Simulation summary

Within BEEF-vdW, SrMgCu$_2$ (R$\bar{3}$m) is found to have a calculated E$_g$ of 0.00 eV.

Within PBEsol, Ba2PbS3 (P-3m1) is found to have an atomic volume of 29.7 Å3/atom.

Within PET-MAD-S 1.6 (machine-learned potential), Mg$_3$ZnS$_2$Te$_2$ (Pmm2) is found to have a lowest zone-center optical phonon frequency (negative if imaginary) of 44.98 cm⁻¹.

ordered Mg$_{0.5}$Cd$_{0.5}$S (R3m) was studied in r2SCAN, where its theoretical density equals 3.476 g/cm3, its average nearest-neighbor distance ⟨d$_{NN}$⟩ equals 2.471 angstrom, its a-axis length equals 4.080 angstrom, its cell parameter along the c axis equals 19.97 angstrom and its minimum Cd–neighbor distance d$_{min}$ equals 2.531 angstrom.